Computed values

| compound | symmetry | system | method | remark | result |
|---|---|---|---|---|---|
| diamond cubic Si | Fd-3m | Al on Si's site next to interstitial Cr, charge 0, spin 5/2, about C3v symmetry | PBEsol on HSE06 geometries | - | combined contribution of all aluminum atoms to the net spin magnetisation 0.11 electrons; combined contribution of all chromium atoms to the net spin magnetisation 3.25 electrons; combined contribution of all silicon atoms to the net spin magnetisation 1.64 electrons |
| amorphous SiO2 with 4.1 OH per nm² | - | reaction OH* + toluidine → C7H8N* + H2O (toluidine = p-toluidine), 1.45 nm² cell | optB88-vdW//r2SCAN+rVV10 | not checked against measurements; one patch of a glass that a learned potential made; the slab has a lower form | reaction energy with the products still adsorbed, referenced to the separated reactants -0.65 eV; reaction energy including product desorption, relative to the separated reactants -0.12 eV; desorption energy of the gaseous by-product 0.53 eV |
| Si–O bond scission in aqueous Si(OH)3-OSi(OH)3, a molecular model of SiO2, by H2O with the aid of NH3 | - | 3 further explicit waters, etchant at 1 mol/L, associative path | B3LYP-D4/C-PCM | this method missed its lab check | ΔG at 25 °C from the lower to the upper of the two points defining the ωB97M-V barrier 48.5 kJ/mol |
| tetragonal (P42/nmc) Hf0.5Zr0.5O2 co-doped with 6.25 at.% La and 6.25 at.% Ta (cation basis) | - | clamped to the polar phase's (001) plane at -2% biaxial strain, in its own lowest orientation, one quasi-random Hf14Zr14La2Ta2O64 cell | r2SCAN | not checked against measurements; the tetragonal cell is distorted, and is tetragonal only on average | average ion-clamped dielectric constant ε∞ 4.81 |